Within rVV10, GeTe₂ (P2₁/c) (at a pressure of 6 GPa) (remark: without LO-TO splitting) is found to have a highest Γ-point phonon frequency of 223 cm⁻¹.

Within DFT-HSE06, CsLiNiF6 (P312) (remark: without LO-TO splitting) is found to have a highest Γ-point phonon frequency of 670 cm⁻¹.

Within DFT (LDA), MgPt (P4/mmm) (remark: without LO-TO splitting) is found to have a highest Γ-point phonon frequency of 282 cm⁻¹.

Be₄Zn₄S₅Se₃ (R3m) was studied in DFT-PBEsol (remark: without LO-TO splitting), where its highest Γ-point phonon frequency equals 613 cm⁻¹.

Within PET-OMAD-S (machine-learned potential), Sc3Bi2Se (Immm) (on the lattice of Sc3Sb2Se) (remark: without LO-TO splitting) is found to have a highest Γ-point phonon frequency of 246 cm⁻¹.

InGa₂N₂As (Imm2) (ε_biax = -0.75% in the (001) plane) was studied in DFT-PBEsol (remark: without LO-TO splitting), where its highest Γ-point phonon frequency equals 535 cm⁻¹.

eta-AuSn₄ (Ccce) ((010) plane strained biaxially by +1.6%, remaining dimensions unchanged) was studied in SevenNet-l3i5 (machine-learned potential) (remark: without LO-TO splitting), where its highest Γ-point phonon frequency equals 110 cm⁻¹.

Within DFT-PBEsol, SnGe₂Te₆ (C2/c) (remark: without LO-TO splitting) is found to have a highest Γ-point phonon frequency of 231 cm⁻¹.